Simulation summary

Ti4CrMoN6 in C2/m, +3.6% uniaxial strain along [100] | HSE | maximum local spin moment: 2.321 μ_B
MoSTe, atomically thin sheet, uniaxial strain εxx = -1%, x ∥ shortest lattice vector | PET-MAD-S 1.6 (machine-learned potential) | E(ε) − E(0): 0.835 meV/atom | 2D uniaxial stress σ (positive in tension): -0.863 N/m